DFT results

Compound & Symmetry & Case & Theory & Remark & Result \\
\hline
α-GaN & - & substitutional zirconium on the gallium site (Zr$_{\mathrm{Ga}}$), in its lowest form at each charge & HSE & not checked against measurements & formation energy change ΔE$_{form}$ at the VBM for defect charge +1 and a -1.5% hydrostatic change in cell volume 145 meV; formation energy change ΔE$_{form}$ at the VBM for defect charge +1 and a +1.5% hydrostatic change in cell volume -139 meV; E$_{form}$(ε$_{biax}$ = -2%) − E$_{form}$(ε$_{biax}$ = 0), (001) plane, q = +1, E$_F$ = E$_V$ 421 meV; E$_{form}$(ε$_{biax}$ = +2%) − E$_{form}$(ε$_{biax}$ = 0), (001) plane, q = +1, E$_F$ = E$_V$ -289 meV; formation energy change ΔE$_{form}$ at the VBM for defect charge +1 (uniaxial stress ∥ [100], -1% strain) 108 meV; formation energy change ΔE$_{form}$ at the VBM for defect charge +1 (uniaxial stress ∥ [100], +1% strain) -38 meV \\
Si-I & - & chlorine–vacancy complex (Cl$_{\mathrm{i}}$–V$_{\mathrm{Si}}$), in its lowest form at each charge & HSE & the spin is unsure & formation energy change ΔE$_{form}$ at the VBM for defect charge +1 and a -1.5% hydrostatic change in cell volume 99 meV; formation energy change ΔE$_{form}$ at the VBM for defect charge +1 and a +1.5% hydrostatic change in cell volume -102 meV; change in defect formation energy at -2% biaxial strain in the (001) plane, most favorable orientation, charge state +1, Fermi level at the VBM 87 meV; change in defect formation energy at +2% biaxial strain in the (001) plane, most favorable orientation, charge state +1, Fermi level at the VBM -96 meV; strain-induced shift in formation energy for the lowest-energy defect orientation, uniaxial stress along [110], -1% strain, q = +1, E$_F$ = E$_{VBM}$ 56 meV; strain-induced shift in formation energy for the lowest-energy defect orientation, uniaxial stress along [110], +1% strain, q = +1, E$_F$ = E$_{VBM}$ -20 meV \\
polar orthorhombic HfO$_2$ & Pca2$_1$, No. 29 & hydrogen–carbon complex (H$_{\mathrm{i}}$–C$_{\mathrm{O}}$), in its lowest form at each charge & HSE & not checked against measurements & formation energy change ΔE$_{form}$ at the VBM for defect charge -3 and a -1.5% hydrostatic change in cell volume 252 meV; formation energy change ΔE$_{form}$ at the VBM for defect charge -3 and a +1.5% hydrostatic change in cell volume -243 meV; E$_{form}$(ε$_{biax}$ = -2%) − E$_{form}$(ε$_{biax}$ = 0), (001) plane, q = -3, E$_F$ = E$_V$ 179 meV; E$_{form}$(ε$_{biax}$ = +2%) − E$_{form}$(ε$_{biax}$ = 0), (001) plane, q = -3, E$_F$ = E$_V$ -317 meV; formation energy change ΔE$_{form}$ at the VBM for defect charge -3 (uniaxial stress ∥ [100], -1% strain) -22 meV; formation energy change ΔE$_{form}$ at the VBM for defect charge -3 (uniaxial stress ∥ [100], +1% strain) 13 meV \\
4H-SiC & P6$_3$mc, No. 186 & phosphorus–oxygen complex (P$_{\mathrm{Si}}$–O$_{\mathrm{C}}$), in its lowest form at each charge & HSE & not checked against measurements & formation energy change ΔE$_{form}$ at the VBM for defect charge +2 and a -1.5% hydrostatic change in cell volume -6 meV; formation energy change ΔE$_{form}$ at the VBM for defect charge +2 and a +1.5% hydrostatic change in cell volume 6 meV; E$_{form}$(ε$_{biax}$ = -2%) − E$_{form}$(ε$_{biax}$ = 0), (001) plane, q = +2, E$_F$ = E$_V$ 250 meV; E$_{form}$(ε$_{biax}$ = +2%) − E$_{form}$(ε$_{biax}$ = 0), (001) plane, q = +2, E$_F$ = E$_V$ 46 meV; strain-induced shift in formation energy for the lowest-energy defect orientation, uniaxial stress along [100], -1% strain, q = +2, E$_F$ = E$_{VBM}$ 64 meV; strain-induced shift in formation energy for the lowest-energy defect orientation, uniaxial stress along [100], +1% strain, q = +2, E$_F$ = E$_{VBM}$ -1 meV \\
InGaZnO$_4$ & P2/m, No. 10 & fluorine–fluorine complex (F$_{\mathrm{i}}$–F$_{\mathrm{O}}$), with its cations ordered, in its lowest form at each charge & HSE & not checked against measurements & change in defect formation energy at -1.5% volumetric strain under hydrostatic deformation, charge state 0 171 meV; change in defect formation energy at +1.5% volumetric strain under hydrostatic deformation, charge state 0 -174 meV; strain-induced shift in formation energy under -2% in-plane biaxial strain on (001), charge state q = 0 458 meV; strain-induced shift in formation energy under +2% in-plane biaxial strain on (001), charge state q = 0 -412 meV; strain-induced shift in formation energy for charge state q = 0, uniaxial stress along [100], ε = -1% 59 meV; strain-induced shift in formation energy for charge state q = 0, uniaxial stress along [100], ε = +1% -55 meV \\
C54 TiSi$_2$ & Fddd, No. 70 & substitutional magnesium on the titanium site (Mg$_{\mathrm{Ti}}$) & GGA-PBEsol & not checked against measurements & ΔE$_f$ at a hydrostatic volume change ΔV/V$_0$ = -1.5% 74 meV; ΔE$_f$ at a hydrostatic volume change ΔV/V$_0$ = +1.5% -77 meV; ΔE$_f$ at -2% biaxial strain in the (001) plane 68 meV; ΔE$_f$ at +2% biaxial strain in the (001) plane -118 meV; change in defect formation energy at -1% strain under uniaxial stress along [100] 1 meV; change in defect formation energy at +1% strain under uniaxial stress along [100] -7 meV \\
B2 RuAl & - & substitutional titanium on the aluminum site (Ti$_{\mathrm{Al}}$) & GGA-PBEsol & not checked against measurements & ΔE$_f$ at a hydrostatic volume change ΔV/V$_0$ = -1.5% 41 meV; ΔE$_f$ at a hydrostatic volume change ΔV/V$_0$ = +1.5% -38 meV; ΔE$_f$ at -2% biaxial strain in the (001) plane 68 meV; ΔE$_f$ at +2% biaxial strain in the (001) plane -41 meV; change in defect formation energy at -1% strain under uniaxial stress along [100] 11 meV; change in defect formation energy at +1% strain under uniaxial stress along [100] -8 meV \\
BN & F-43m & O on N's site next to O on N's site, in its lowest form at each charge & HSE & the pair may not be bound; not checked against measurements & formation energy change ΔE$_{form}$ at the VBM for defect charge +2 and a -1.5% hydrostatic change in cell volume 54 meV; formation energy change ΔE$_{form}$ at the VBM for defect charge +2 and a +1.5% hydrostatic change in cell volume -55 meV; change in defect formation energy at -2% biaxial strain in the (001) plane, most favorable orientation, charge state +2, Fermi level at the VBM 305 meV; change in defect formation energy at +2% biaxial strain in the (001) plane, most favorable orientation, charge state +2, Fermi level at the VBM 232 meV; strain-induced shift in formation energy for the lowest-energy defect orientation, uniaxial stress along [110], -1% strain, q = +2, E$_F$ = E$_{VBM}$ 127 meV; strain-induced shift in formation energy for the lowest-energy defect orientation, uniaxial stress along [110], +1% strain, q = +2, E$_F$ = E$_{VBM}$ 56 meV \\
fcc Cu & - & substitutional lithium impurity (Li$_{\mathrm{Cu}}$) & GGA-PBEsol & this method missed its lab check & ΔE$_f$ at a hydrostatic volume change ΔV/V$_0$ = -1.5% 3 meV; ΔE$_f$ at a hydrostatic volume change ΔV/V$_0$ = +1.5% -7 meV; ΔE$_f$ at -2% biaxial strain in the (111) plane -3 meV; ΔE$_f$ at +2% biaxial strain in the (111) plane -18 meV; change in defect formation energy at -1% strain under uniaxial stress along [100] 0 meV; change in defect formation energy at +1% strain under uniaxial stress along [100] -1 meV \\
theta-Al$_2$O$_3$ & C2/m, No. 12 & oxygen-site vacancy (V$_{\mathrm{O}}$), in its lowest form at each charge & HSE & not checked against measurements & change in defect formation energy at -1.5% volumetric strain under hydrostatic deformation, charge state 0 -38 meV; change in defect formation energy at +1.5% volumetric strain under hydrostatic deformation, charge state 0 30 meV; strain-induced shift in formation energy under -2% in-plane biaxial strain on (001), charge state q = 0 -126 meV; strain-induced shift in formation energy under +2% in-plane biaxial strain on (001), charge state q = 0 88 meV; strain-induced shift in formation energy for charge state q = 0, uniaxial stress along [100], ε = -1% 13 meV; strain-induced shift in formation energy for charge state q = 0, uniaxial stress along [100], ε = +1% -19 meV \\
beta-Si3N4 & P63/m & Au on Si's site, in its lowest form at each charge & HSE & the spin is unsure; not checked against measurements & formation energy change ΔE$_{form}$ at the VBM for defect charge -1 and a -1.5% hydrostatic change in cell volume 252 meV; formation energy change ΔE$_{form}$ at the VBM for defect charge -1 and a +1.5% hydrostatic change in cell volume -256 meV; E$_{form}$(ε$_{biax}$ = -2%) − E$_{form}$(ε$_{biax}$ = 0), (001) plane, q = -1, E$_F$ = E$_V$ 420 meV; E$_{form}$(ε$_{biax}$ = +2%) − E$_{form}$(ε$_{biax}$ = 0), (001) plane, q = -1, E$_F$ = E$_V$ -571 meV; strain-induced shift in formation energy for the lowest-energy defect orientation, uniaxial stress along [100], -1% strain, q = -1, E$_F$ = E$_{VBM}$ -16 meV; strain-induced shift in formation energy for the lowest-energy defect orientation, uniaxial stress along [100], +1% strain, q = -1, E$_F$ = E$_{VBM}$ -170 meV \\
beta-Ga2O3 & C2/m & As on Ga's site, in its lowest form at each charge & HSE & not checked against measurements & change in defect formation energy at -1.5% volumetric strain under hydrostatic deformation, charge state 0 154 meV; change in defect formation energy at +1.5% volumetric strain under hydrostatic deformation, charge state 0 -154 meV; strain-induced shift in formation energy under -2% in-plane biaxial strain on (001), charge state q = 0 289 meV; strain-induced shift in formation energy under +2% in-plane biaxial strain on (001), charge state q = 0 -305 meV; strain-induced shift in formation energy for charge state q = 0, uniaxial stress along [100], ε = -1% 46 meV; strain-induced shift in formation energy for charge state q = 0, uniaxial stress along [100], ε = +1% -45 meV \\
monoclinic ZrO$_2$ & P2$_1$/c, No. 14 & substitutional niobium on the zirconium site (Nb$_{\mathrm{Zr}}$), in its lowest form at each charge & HSE & not checked against measurements & formation energy change ΔE$_{form}$ at the VBM for defect charge +1 and a -1.5% hydrostatic change in cell volume -83 meV; formation energy change ΔE$_{form}$ at the VBM for defect charge +1 and a +1.5% hydrostatic change in cell volume 64 meV; E$_{form}$(ε$_{biax}$ = -2%) − E$_{form}$(ε$_{biax}$ = 0), (001) plane, q = +1, E$_F$ = E$_V$ -284 meV; E$_{form}$(ε$_{biax}$ = +2%) − E$_{form}$(ε$_{biax}$ = 0), (001) plane, q = +1, E$_F$ = E$_V$ 182 meV; formation energy change ΔE$_{form}$ at the VBM for defect charge +1 (uniaxial stress ∥ [100], -1% strain) -60 meV; formation energy change ΔE$_{form}$ at the VBM for defect charge +1 (uniaxial stress ∥ [100], +1% strain) 58 meV \\
rhombohedral LaAlO$_3$ & R$\bar{3}$c, No. 167 & substitutional germanium on the aluminum site (Ge$_{\mathrm{Al}}$), in its lowest form at each charge & HSE & rough, as the host's stress is far from linear; not checked against measurements & formation energy change ΔE$_{form}$ at the VBM for defect charge +1 and a -1.5% hydrostatic change in cell volume 32 meV; formation energy change ΔE$_{form}$ at the VBM for defect charge +1 and a +1.5% hydrostatic change in cell volume -30 meV; E$_{form}$(ε$_{biax}$ = -2%) − E$_{form}$(ε$_{biax}$ = 0), (001) plane, q = +1, E$_F$ = E$_V$ 96 meV; E$_{form}$(ε$_{biax}$ = +2%) − E$_{form}$(ε$_{biax}$ = 0), (001) plane, q = +1, E$_F$ = E$_V$ 20 meV; formation energy change ΔE$_{form}$ at the VBM for defect charge +1 (uniaxial stress ∥ [100], -1% strain) 84 meV; formation energy change ΔE$_{form}$ at the VBM for defect charge +1 (uniaxial stress ∥ [100], +1% strain) 24 meV \\
quartz (SiO$_2$) & P3$_2$21, No. 154 & interstitial iridium atom (Ir$_{\mathrm{i}}$), in its lowest form at each charge & HSE & the supercell may bias an open shell's anisotropy; not checked against measurements & change in defect formation energy at -1.5% volumetric strain under hydrostatic deformation, charge state 0 95 meV; change in defect formation energy at +1.5% volumetric strain under hydrostatic deformation, charge state 0 -92 meV; strain-induced shift in formation energy under -2% in-plane biaxial strain on (001), charge state q = 0 185 meV; strain-induced shift in formation energy under +2% in-plane biaxial strain on (001), charge state q = 0 -185 meV; ΔE$_{form}$ (-1% strain, uniaxial stress ∥ [100], q = 0, most stable orientation) 28 meV; ΔE$_{form}$ (+1% strain, uniaxial stress ∥ [100], q = 0, most stable orientation) -63 meV \\
HfZrO4 & Pc & Ge on Hf's site, an ordered alloy, in its lowest form at each charge & HSE & not checked against measurements & change in defect formation energy at -1.5% volumetric strain under hydrostatic deformation, charge state 0 -29 meV; change in defect formation energy at +1.5% volumetric strain under hydrostatic deformation, charge state 0 9 meV; strain-induced shift in formation energy under -2% in-plane biaxial strain on (001), charge state q = 0 -70 meV; strain-induced shift in formation energy under +2% in-plane biaxial strain on (001), charge state q = 0 -122 meV; strain-induced shift in formation energy for charge state q = 0, uniaxial stress along [100], ε = -1% 48 meV; strain-induced shift in formation energy for charge state q = 0, uniaxial stress along [100], ε = +1% -68 meV \\
hafnon (HfSiO$_4$) & - & substitutional lanthanum on the hafnium site (La$_{\mathrm{Hf}}$), in its lowest form at each charge & HSE & the supercell may bias an open shell's anisotropy; not checked against measurements & formation energy change ΔE$_{form}$ at the VBM for defect charge +1 and a -1.5% hydrostatic change in cell volume 418 meV; formation energy change ΔE$_{form}$ at the VBM for defect charge +1 and a +1.5% hydrostatic change in cell volume -413 meV; E$_{form}$(ε$_{biax}$ = -2%) − E$_{form}$(ε$_{biax}$ = 0), (001) plane, q = +1, E$_F$ = E$_V$ 593 meV; E$_{form}$(ε$_{biax}$ = +2%) − E$_{form}$(ε$_{biax}$ = 0), (001) plane, q = +1, E$_F$ = E$_V$ -524 meV; strain-induced shift in formation energy for the lowest-energy defect orientation, uniaxial stress along [100], -1% strain, q = +1, E$_F$ = E$_{VBM}$ 134 meV; strain-induced shift in formation energy for the lowest-energy defect orientation, uniaxial stress along [100], +1% strain, q = +1, E$_F$ = E$_{VBM}$ -136 meV \\
zinc-blende SiGe & F-43m & Cd on Si's site, an ordered alloy, in its lowest form at each charge & HSE & not checked against measurements & formation energy change ΔE$_{form}$ at the VBM for defect charge -2 and a -1.5% hydrostatic change in cell volume 97 meV; formation energy change ΔE$_{form}$ at the VBM for defect charge -2 and a +1.5% hydrostatic change in cell volume -97 meV; change in defect formation energy at -2% biaxial strain in the (001) plane, most favorable orientation, charge state -2, Fermi level at the VBM -44 meV; change in defect formation energy at +2% biaxial strain in the (001) plane, most favorable orientation, charge state -2, Fermi level at the VBM -526 meV; strain-induced shift in formation energy for the lowest-energy defect orientation, uniaxial stress along [110], -1% strain, q = -2, E$_F$ = E$_{VBM}$ -104 meV; strain-induced shift in formation energy for the lowest-energy defect orientation, uniaxial stress along [110], +1% strain, q = -2, E$_F$ = E$_{VBM}$ -125 meV \\
C & Fd$\bar{3}$m, No. 227 & silicon-vacancy complex (V$_{\mathrm{C}}$–Si$_{\mathrm{C}}$), in its lowest form at each charge & HSE & - & change in defect formation energy at -1.5% volumetric strain under hydrostatic deformation, charge state 0 137 meV; change in defect formation energy at +1.5% volumetric strain under hydrostatic deformation, charge state 0 -144 meV; E$_f$(ε) − E$_f$(0) for charge state q = 0, biaxial strain ε = -2% in the (001) plane, most favorable orientation 282 meV; E$_f$(ε) − E$_f$(0) for charge state q = 0, biaxial strain ε = +2% in the (001) plane, most favorable orientation -384 meV; ΔE$_{form}$ (-1% strain, uniaxial stress ∥ [110], q = 0, most stable orientation) -66 meV; ΔE$_{form}$ (+1% strain, uniaxial stress ∥ [110], q = 0, most stable orientation) -227 meV \\
B2 NiAl & - & substitutional cobalt on the aluminum site (Co$_{\mathrm{Al}}$) & GGA-PBEsol & not checked against measurements & ΔE$_f$ at a hydrostatic volume change ΔV/V$_0$ = -1.5% -49 meV; ΔE$_f$ at a hydrostatic volume change ΔV/V$_0$ = +1.5% 47 meV; ΔE$_f$ at -2% biaxial strain in the (001) plane -98 meV; ΔE$_f$ at +2% biaxial strain in the (001) plane -1 meV; change in defect formation energy at -1% strain under uniaxial stress along [100] -11 meV; change in defect formation energy at +1% strain under uniaxial stress along [100] 2 meV \\
zinc-blende GaP & F-43m & Cu on Ga's site, in its lowest form at each charge & HSE & not checked against measurements & formation energy change ΔE$_{form}$ at the VBM for defect charge -2 and a -1.5% hydrostatic change in cell volume -39 meV; formation energy change ΔE$_{form}$ at the VBM for defect charge -2 and a +1.5% hydrostatic change in cell volume 34 meV; change in defect formation energy at -2% biaxial strain in the (001) plane, most favorable orientation, charge state -2, Fermi level at the VBM -229 meV; change in defect formation energy at +2% biaxial strain in the (001) plane, most favorable orientation, charge state -2, Fermi level at the VBM -230 meV; strain-induced shift in formation energy for the lowest-energy defect orientation, uniaxial stress along [110], -1% strain, q = -2, E$_F$ = E$_{VBM}$ -135 meV; strain-induced shift in formation energy for the lowest-energy defect orientation, uniaxial stress along [110], +1% strain, q = -2, E$_F$ = E$_{VBM}$ -55 meV \\
bixbyite In2O3 & Ia-3 & interstitial F, in its lowest form at each charge & HSE & the supercell may bias an open shell's anisotropy; not checked against measurements & change in defect formation energy at -1.5% volumetric strain under hydrostatic deformation, charge state 0 135 meV; change in defect formation energy at +1.5% volumetric strain under hydrostatic deformation, charge state 0 -131 meV; E$_f$(ε) − E$_f$(0) for charge state q = 0, biaxial strain ε = -2% in the (001) plane, most favorable orientation 129 meV; E$_f$(ε) − E$_f$(0) for charge state q = 0, biaxial strain ε = +2% in the (001) plane, most favorable orientation -226 meV; ΔE$_{form}$ (-1% strain, uniaxial stress ∥ [110], q = 0, most stable orientation) 2 meV; ΔE$_{form}$ (+1% strain, uniaxial stress ∥ [110], q = 0, most stable orientation) -75 meV \\
ZB GaAs & - & gallium–arsenic divacancy (V$_{\mathrm{Ga}}$–V$_{\mathrm{As}}$), in its lowest form at each charge & HSE & - & formation energy change ΔE$_{form}$ at the VBM for defect charge +1 and a -1.5% hydrostatic change in cell volume 18 meV; formation energy change ΔE$_{form}$ at the VBM for defect charge +1 and a +1.5% hydrostatic change in cell volume -40 meV; change in defect formation energy at -2% biaxial strain in the (001) plane, most favorable orientation, charge state +1, Fermi level at the VBM -48 meV; change in defect formation energy at +2% biaxial strain in the (001) plane, most favorable orientation, charge state +1, Fermi level at the VBM -29 meV; strain-induced shift in formation energy for the lowest-energy defect orientation, uniaxial stress along [110], -1% strain, q = +1, E$_F$ = E$_{VBM}$ 33 meV; strain-induced shift in formation energy for the lowest-energy defect orientation, uniaxial stress along [110], +1% strain, q = +1, E$_F$ = E$_{VBM}$ -21 meV \\
rocksalt MgO & - & substitutional cobalt on the magnesium site (Co$_{\mathrm{Mg}}$), in its lowest form at each charge & HSE & the supercell may bias an open shell's anisotropy; not checked against measurements & formation energy change ΔE$_{form}$ at the VBM for defect charge -1 and a -1.5% hydrostatic change in cell volume 54 meV; formation energy change ΔE$_{form}$ at the VBM for defect charge -1 and a +1.5% hydrostatic change in cell volume -54 meV; E$_{form}$(ε$_{biax}$ = -2%) − E$_{form}$(ε$_{biax}$ = 0), (001) plane, q = -1, E$_F$ = E$_V$ 44 meV; E$_{form}$(ε$_{biax}$ = +2%) − E$_{form}$(ε$_{biax}$ = 0), (001) plane, q = -1, E$_F$ = E$_V$ -130 meV; formation energy change ΔE$_{form}$ at the VBM for defect charge -1 (uniaxial stress ∥ [110], -1% strain) -11 meV; formation energy change ΔE$_{form}$ at the VBM for defect charge -1 (uniaxial stress ∥ [110], +1% strain) -71 meV \\
B4 ZnO & - & vacancy–copper complex (V$_{\mathrm{O}}$–Cu$_{\mathrm{Zn}}$), in its lowest form at each charge & HSE & not checked against measurements & formation energy change ΔE$_{form}$ at the VBM for defect charge +1 and a -1.5% hydrostatic change in cell volume 148 meV; formation energy change ΔE$_{form}$ at the VBM for defect charge +1 and a +1.5% hydrostatic change in cell volume -159 meV; E$_{form}$(ε$_{biax}$ = +2%) − E$_{form}$(ε$_{biax}$ = 0), (001) plane, q = +1, E$_F$ = E$_V$ -331 meV; strain-induced shift in formation energy for the lowest-energy defect orientation, uniaxial stress along [100], -1% strain, q = +1, E$_F$ = E$_{VBM}$ 49 meV; strain-induced shift in formation energy for the lowest-energy defect orientation, uniaxial stress along [100], +1% strain, q = +1, E$_F$ = E$_{VBM}$ -40 meV \\
alpha-Al & - & substitutional palladium impurity (Pd$_{\mathrm{Al}}$) & GGA-PBEsol & this method missed its lab check & ΔE$_f$ at a hydrostatic volume change ΔV/V$_0$ = -1.5% -44 meV; ΔE$_f$ at a hydrostatic volume change ΔV/V$_0$ = +1.5% 45 meV; ΔE$_f$ at -2% biaxial strain in the (111) plane -43 meV; ΔE$_f$ at +2% biaxial strain in the (111) plane 76 meV; change in defect formation energy at -1% strain under uniaxial stress along [100] -2 meV; change in defect formation energy at +1% strain under uniaxial stress along [100] 16 meV \\
wurtzite AlN & P63mc & Ga on Al's site next to a vacancy of N, in its lowest form at each charge & HSE & not checked against measurements & formation energy change ΔE$_{form}$ at the VBM for defect charge +1 and a -1.5% hydrostatic change in cell volume 12 meV; formation energy change ΔE$_{form}$ at the VBM for defect charge +1 and a +1.5% hydrostatic change in cell volume -21 meV; E$_{form}$(ε$_{biax}$ = -2%) − E$_{form}$(ε$_{biax}$ = 0), (001) plane, q = +1, E$_F$ = E$_V$ -213 meV; E$_{form}$(ε$_{biax}$ = +2%) − E$_{form}$(ε$_{biax}$ = 0), (001) plane, q = +1, E$_F$ = E$_V$ 144 meV; strain-induced shift in formation energy for the lowest-energy defect orientation, uniaxial stress along [100], -1% strain, q = +1, E$_F$ = E$_{VBM}$ -45 meV; strain-induced shift in formation energy for the lowest-energy defect orientation, uniaxial stress along [100], +1% strain, q = +1, E$_F$ = E$_{VBM}$ 19 meV \\